CaS(100)/Si3Ge(110) [diamond structure (100)] | r²SCAN+rVV10 | ideal work of separation (W_sep) 0.761 J/m^2 | shortest interatomic distance across the interface 2.33 angstrom | dipole-induced potential shift at the interface -2.21 eV
K2PtCl6(111)/BeO(10-10) | r²SCAN+rVV10 | ideal work of separation (W_sep) 0.325 J/m^2 | shortest interatomic distance across the interface 2.51 angstrom | dipole-induced potential shift at the interface -0.265 eV
GaAs(110)/BP(110) | r²SCAN+rVV10 | ideal work of separation (W_sep) 1.58 J/m^2 | shortest interatomic distance across the interface 2.06 angstrom | dipole-induced potential shift at the interface -0.945 eV
Ni(001)/wolframite-type MgWO4(010) | r²SCAN+rVV10 (remark: this method failed a lab check: a work of adhesion's change between two substrates) | separation work 1.01 J/m^2 | work of adhesion (capped at twice the metal surface energy) 1.01 J/m^2 | contact angle (CA) 131 degrees
MgS(100)/TlF(100) | r²SCAN+rVV10 | ideal work of separation (W_sep) 0.416 J/m^2 | shortest interatomic distance across the interface 1.97 angstrom | dipole-induced potential shift at the interface 1.30 eV
I-42d CaGeN2(110) on R-3c Al2O3(11-23) | r²SCAN+rVV10 | ideal work of separation (W_sep) 2.01 J/m^2 | shortest interatomic distance across the interface 1.81 angstrom | dipole-induced potential shift at the interface -0.736 eV
Ru(10-10)/FeSi(100) | r²SCAN+rVV10 (remark: this method failed a lab check: work of separation) | ideal work of separation (W_sep) 5.02 J/m^2
NiAl(110)/hexagonal NbN(10-10), lattice match 2 | r²SCAN+rVV10 | ideal work of separation (W_sep) 2.13 J/m^2 | shortest interatomic distance across the interface 2.02 angstrom | Φ(NiAl) − Φ(NbN) -0.680 eV
P42/mnm TaO2(100) on Cmcm BaZnOS(010) | r²SCAN+rVV10 (remark: this method failed a lab check: work of separation) | ideal work of separation (W_sep) 1.01 J/m^2
KPrO2(0001)/ZnO(10-10) | r²SCAN+rVV10 | ideal work of separation (W_sep) 0.368 J/m^2 | shortest interatomic distance across the interface 2.87 angstrom | dipole-induced potential shift at the interface -2.68 eV
Pm-3m CuAu3(100) on I4/mcm Zr2Si(001) | r²SCAN+rVV10 | ideal work of separation (W_sep) 4.19 J/m^2 | shortest interatomic distance across the interface 2.42 angstrom | Φ(CuAu3) − Φ(Zr2Si) 0.593 eV
Ti6O(10-11)/ScSi(111) | r²SCAN+rVV10 | ideal work of separation (W_sep) 3.10 J/m^2 | shortest interatomic distance across the interface 2.41 angstrom | Φ(Ti6O) − Φ(ScSi) -0.506 eV
Pd2B(010)/SrCaSi(100) | r²SCAN+rVV10 (remark: this method failed a lab check: work of separation) | ideal work of separation (W_sep) 2.16 J/m^2
Pbcm CaNb2O4(100) on Fm-3m CaS(100) | r²SCAN+rVV10 | ideal work of separation (W_sep) 0.621 J/m^2 | shortest interatomic distance across the interface 2.82 angstrom | dipole-induced potential shift at the interface 1.64 eV
P-3m1 ZrTe2(0001) on C2/c BiO2(11-1) | r²SCAN+rVV10 (remark: this method failed a lab check: work of separation) | ideal work of separation (W_sep) 0.242 J/m^2
P-6m2 MoP(10-11) on Fm-3m CrN(100) | r²SCAN+rVV10 (remark: this method failed a lab check: work of separation) | ideal work of separation (W_sep) 2.80 J/m^2
InF3(10-14)/MgCN2(11-20) | r²SCAN+rVV10 | ideal work of separation (W_sep) 1.56 J/m^2 | shortest interatomic distance across the interface 1.90 angstrom | dipole-induced potential shift at the interface 2.00 eV
P4/nmm LaSF(001) on F-43m ZnSe(110), fit 2 | r²SCAN+rVV10 | ideal work of separation (W_sep) 0.292 J/m^2 | shortest interatomic distance across the interface 2.46 angstrom | dipole-induced potential shift at the interface -0.401 eV
ScTaO4(010)/CuInSe2(101) | r²SCAN+rVV10 | ideal work of separation (W_sep) 0.524 J/m^2 | shortest interatomic distance across the interface 1.97 angstrom | dipole-induced potential shift at the interface -0.510 eV
CuCl(110)/BP(110) | r²SCAN+rVV10 | ideal work of separation (W_sep) 1.06 J/m^2 | shortest interatomic distance across the interface 1.88 angstrom | dipole-induced potential shift at the interface -0.0511 eV
VPS3 homobilayer | r²SCAN+rVV10 (remark: this method failed a lab check: work of separation) | work of adhesion (Wad) 0.261 J/m^2
WS2(0001)/hexagonal MoTe2(0001), lattice match 2 | r²SCAN+rVV10 | ideal work of separation (W_sep) 0.315 J/m^2 | shortest interatomic distance across the interface 3.61 angstrom | dipole-induced potential shift at the interface 0.0571 eV
VN(100)/Sc2Te3(001) | r²SCAN+rVV10 (remark: this method failed a lab check: work of separation) | ideal work of separation (W_sep) 0.632 J/m^2
Ac(100)/Cu(100) | r²SCAN+rVV10 | ideal work of separation (W_sep) 2.21 J/m^2 | shortest interatomic distance across the interface 2.83 angstrom | Φ(Ac) − Φ(Cu) -1.94 eV
Li(110)/Bi(0001) | r²SCAN+rVV10 | ideal work of separation (W_sep) 0.860 J/m^2 | shortest interatomic distance across the interface 2.73 angstrom | Φ(Li) − Φ(Bi) -0.923 eV
ThTe2I2 homobilayer | r²SCAN+rVV10 (remark: this method failed a lab check: work of separation) | work of adhesion (Wad) 0.216 J/m^2
Mo3Ga(110)/AlF3(11-20), lattice match 3 | r²SCAN+rVV10 (remark: this method failed a lab check: work of separation) | ideal work of separation (W_sep) 0.860 J/m^2
hexagonal Co(0001)/TiSi(001) | r²SCAN+rVV10 | ideal work of separation (W_sep) 3.43 J/m^2 | shortest interatomic distance across the interface 2.24 angstrom | Φ(Co) − Φ(TiSi) 1.11 eV
hexagonal MoTe2(0001)/SrGeTeO6(11-20), lattice match 2 | r²SCAN+rVV10 | ideal work of separation (W_sep) 0.324 J/m^2 | shortest interatomic distance across the interface 3.08 angstrom | dipole-induced potential shift at the interface -0.234 eV
cubic ZnS(100)/BaSnF6(10-10) | r²SCAN+rVV10 | ideal work of separation (W_sep) 0.384 J/m^2 | shortest interatomic distance across the interface 2.18 angstrom | dipole-induced potential shift at the interface 0.507 eV
CrGeTe3(0001)/InN(0001)A, lattice match 2 | r²SCAN+rVV10 | ideal work of separation (W_sep) 1.30 J/m^2 | shortest interatomic distance across the interface 1.81 angstrom
I-42m Zr3GeO8(001) on P63mc GaN(10-10) | r²SCAN+rVV10 | ideal work of separation (W_sep) 1.72 J/m^2 | shortest interatomic distance across the interface 1.93 angstrom | dipole-induced potential shift at the interface 0.226 eV